## HfGe (space group Fm-3m)
r2SCAN meta-GGA results
net magnetic moment μ: 0.0 μ_B/atom

## FeVO4-II
r²SCAN+U results
volumetric strain ΔV/V_0 due to filling with Li: 7.7 %
mean lithium intercalation potential: 3.03 V
ΔE vs. competing phases (Li-filled host): 12 meV atom⁻¹
inserted Li per f.u.: 1
mean lithium binding energy at interstitial sites: 3.03 eV

## NaNbN2 (space group R32)
r2SCAN meta-GGA results
shear modulus μ: 29 GPa
E-modulus: 76 GPa

## BiO2 (space group Pna21)
r2SCAN meta-GGA results
stabilization energy due to electron self-trapping: 0.09 eV
electron polaron level below the CBM: 0.66 eV

## CuReO4 (space group Pbcn)
r²SCAN+U+rVV10 results
net magnetic moment μ: 0.0 μ_B/atom

## InTa2WSe6 (space group P-6), (0001) facet
r2SCAN meta-GGA results
specific surface energy: 0.1 J/m²

## Ac2SiSe (space group I41/amd)
r2SCAN meta-GGA results
volume per atom: 33 Å^3/atom

## CsTiV2W8Si22N44 (space group Pm)
r2SCAN meta-GGA results
K_0: 73 GPa

## ordered In0.5Ga0.25Al0.25P (space group Pc), Si at the P position
the study of a defect (r²SCAN+rVV10, along one configuration coordinate) results
room-temperature spectral width of the acceptor emission: 0.17 eV

## CdI2-type SiS2 (space group P-3m1)
r²SCAN+D4 results
net magnetic moment μ: 0.0 μ_B/atom

## Ti3WN5 (space group P3m1)
r2SCAN meta-GGA results
shear modulus μ: 186 GPa
E-modulus: 464 GPa

## YAgBi22Al8O48 (space group Pm)
r²SCANh results
net magnetic moment μ: 0.0 μ_B/atom